Calculations on H replacing O in double perovskite UMgBa2O6 (1 in 18) with GGA-PBEsol yield a net spin moment of the cell of 1 μB and a largest spin moment on one atom of 0.530 μB.
With sX-LDA, we obtain for ordered Mg0.5Cd0.5Te [Pmn2_1] a calculated widest gap near the Fermi level of 1.873 eV and a calculated gap between filled and empty levels of 1.873 eV.